DFT results

Task: estimate the PBEsol at r2SCAN's lattice result for a complex of P at the Te position and As at the Te position in cubic CdTe (C1 geometry, q = +2) (remark: the defect has a further local mode, which wasn't calculated).
Answer: P–As bond length at the defect (64-site supercell, single k-point) 2.344 Å